| compound | symmetry | case | method | remark | CBM depth below vacuum [eV] | experiment |
|---|---|---|---|---|---|---|
| GaAlSe₃ | Cc | (010) surface plane, 10.3 Å thick layer | DFT (PBE) | - | 4.2 | - |
| WMoS4 | Pmma | sheet, 1 layer | optB88-vdW | - | 4.4 | - |
| ZnSiN₂ | P3m1 | (112̄0) surface plane, 6.1 Å thick layer | DFT (PBEsol) | - | 4.1 | - |
| ordered HfS₀.₅Se₁.₅ | Pm | 2D form, 2-layer-thick film | HSE06@PBE | - | 4.7 | - |
| Hg2MgSeTe2 | I-4m2 | (100) surface, 6.9 Å film | HSE06 hybrid DFT | - | 4.2 | - |
| ordered Ga₀.₅Al₀.₅P | - | thin (112̄0)-oriented layer, approx. thickness: 8 Å, orientation: {110} (parent cubic basis) | DFT (PBEsol) | - | 4.4 | - |
| Rb2O | R-3m | (10-11) surface, 14.6 Å film | HSE06@PBE | doubtful: the step to a band edge, which was taken from another method's bands, may not hold here | 1.3 | - |
| zinc-blende AlP | F-43m | (110) surface, 15.5 Å film | r²SCAN+D3(BJ) | - | 4.5 | - |
| ordered ZnS₀.₅Se₀.₅ | R3m | (112̄0) surface plane, 7.9 Å thick layer | rev-vdW-DF2 | - | 4.1 | - |
| MgH₂O₂ | - | Cd_Mg in a sheet, on 1 of 7 sublattice sites | DFT (PBEsol) | - | 1.2 | - |
| Sn₂PbSeTe₂ | P3m1 | (112̄0) surface plane, 6.6 Å thick layer | HSE06@PBE | - | 3.9 | - |
| HfZrO4 | I-4m2 | (100) surface, 6.0 Å film | HSE06@PBE | - | 2.1 | - |
| ordered Hf₀.₇₅Ti₀.₂₅Se₂ | C2/m | 2D form, 1L | PBE+D3(BJ) | - | 5.2 | - |
| PbCdTe₂ | R3̄m | (112̄0) surface plane, 4.4 Å thick layer | DFT (PBE) | - | 3.7 | - |
| InBPAs | P3m1 | (112̄0) surface plane, 7.4 Å thick layer | r2SCAN meta-GGA | - | 4.1 | - |
| monoclinic Sr₂ZnWO₆ | - | (010) surface plane, 8.4 Å thick layer | DFT (PBEsol) | - | 3.5 | - |
| ordered InSe₀.₅S₀.₅ | P6₃mc | 2D form, 2-layer-thick film | r2SCAN meta-GGA | doubtful | 4.6 | - |
| bulk Janus 3R-MoSSe | - | 2D form, 2-layer-thick film | HSE06 hybrid DFT | doubtful | 3.5 | - |
| InGaSeTe | - | 2D form | WC | doubtful | 4.5 | - |
| SnBiSbS₄ | - | neutral Bi_Sb in a sheet, 28-site supercell | HSE06@PBE | doubtful | 5.0 | - |
| Al₂NP | P3m1 | (112̄0) surface plane, 8.7 Å thick layer | DFT (PBEsol) | - | 4.0 | - |
| alpha-cristobalite SiO2 | P41212 | (100) surface, 7.6 Å film | DFT (PBE) | - | 2.4 | SiO2 (phase not stated): electron affinity = 0.9 eV |
| In₂O₃ | - | thin (0001)-oriented layer, film thickness ~10 Å | revTPSS | - | 5.0 | - |
| AlBN2 | Cm | (010) surface, 6.7 Å film | HSE06@PBE | - | 2.7 | - |
| Y₂TeO₆ | R3̄ | (101̄1) surface plane, 14.7 Å thick layer | DFT (PBE) | - | 3.1 | - |
| Ba₂SnPbO₆ | - | thin (100)-oriented layer, film thickness ~9 Å | vdW-DF-C09 | - | 5.4 | - |
| SrBiS₂F | - | 2D form | optB86b-vdW | - | 4.5 | - |
| SrSO3 | P21/m | (010) surface, 13.1 Å film | vdW-DF2 | - | 2.5 | - |
| InAlAsSb | P222₁ | (110) surface plane, 4.4 Å thick layer | DFT (PBE) | - | 3.9 | - |
| GeSb₂Te₄ | - | 2D form | DFT (PBEsol) | doubtful | 4.2 | - |
| ordered In₀.₈Ga₀.₂Sb | R3m | (112̄0) surface plane, 9.3 Å thick layer | PBE+D3(BJ) | - | 3.9 | - |
| AgCuS | Cmcm | (100) surface, 7.8 Å film | DFT (PBEsol) | - | 4.1 | - |